{"formula": "ordered In0.5Ga0.5N", "sg": "#187", "xc": "DFT (LDA)", "density of states within about 0.2 eV of the Fermi energy [states/eV per atom]": 0.033}
{"formula": "magnesium metagermanate (MgGeO3)", "sg": "#140", "case": "at 2.5 GPa", "xc": "DFT (LDA)", "remark": "doubtful", "direction-averaged hole mass m_h (harmonic mean) [m_0]": 2.126}
{"formula": "ordered Sn0.5Ge0.25Si0.25", "sg": "#25", "case": "[100] axis strained uniaxially by -0.75%", "xc": "DFT (PBE)", "E(ε) − E(0) [meV/atom]": 0.438, "axial stress under uniaxial loading (tensile positive) [GPa]": -0.585}
{"formula": "C2NbSi", "sg": "#186", "xc": "PET-OMAD-S (machine-learned potential)", "modulus of rigidity (Hill average) [GPa]": 76.49, "E_Hill [GPa]": 202.8, "C11 [GPa]": 327.3, "C12 [GPa]": 116.3, "C13 [GPa]": 118.0, "C33 [GPa]": 392.9}
{"formula": "Sb2RuFeO6", "sg": "Pmm2", "xc": "LAK", "remark": "doubtful: it includes the strain energy of another functional's geometry", "formation energy per atom [eV per atom]": -1.22}
{"formula": "Li2ZnOSe", "sg": "P4/mmm", "case": "+2.4% uniaxial strain along [100]", "xc": "DFT (PBE)", "E(ε) − E(0) [meV/atom]": 2.043, "axial stress under uniaxial loading (tensile positive) [GPa]": 2.203}
{"formula": "alpha-quartz silicon dioxide", "sg": "#152", "case": "+2.4% isotropic strain within the (0001) plane", "xc": "Tersoff (force field)", "E(ε) − E(0) [meV/atom]": 5.056, "mean in-plane normal stress in the tension-positive convention [GPa]": 2.488}
{"formula": "AgNi", "sg": "#221", "xc": "rev-vdW-DF2", "remark": "doubtful", "density of states within about 0.2 eV of the Fermi energy [states/eV per atom]": 1.155, "spin polarization near the Fermi level [%]": -62.12}